NiVO4 (P-1) by r2SCAN+U -> density 5.02 g/cm³, energy above competing phases 138 meV/atom
τ-Ti3Ni20B6(311) surface, non-spin-polarized by r2SCAN meta-GGA -> work function 4.83 eV
V2Mo2O11 (Pmn2_1) by r2SCAN meta-GGA -> shear modulus 44 GPa, Young's modulus 112 GPa
SrTa2O6 (P4/mmm) by r2SCAN meta-GGA -> density 7.35 g/cm³, energy above competing phases 27 meV/atom, cohesive energy 7.13 eV/atom
RbSc7Ta2B16O2 (R-3m) by r2SCAN+rVV10 -> volume 10.3 Å³ per atom
MgHf6N3S6 (P-31m) by r2SCAN meta-GGA -> volume 16.8 Å³ per atom
Ba2Zr2O5 (P4/mmm) by r2SCAN meta-GGA -> shear modulus 79 GPa, Young's modulus 194 GPa
Sr2IrO3(001) surface (Immm) by r2SCAN meta-GGA -> surface energy 0.76 J/m²
RhTc2O6 (P4_2/mnm) by r2SCAN meta-GGA -> net moment 0.00 μB per atom
Sc2Nb2N5H (C2), (30-1) surface by RPBE -> adsorption energy of N by RPBE 0.46 eV
RhTa2O6 (P4_2/mnm) by r2SCAN meta-GGA -> volume 11.8 Å³ per atom
Sc5Mg2Hf2Ga4B16 (R-3m) by DFT (PBEsol) -> energy of formation -0.71 eV per atom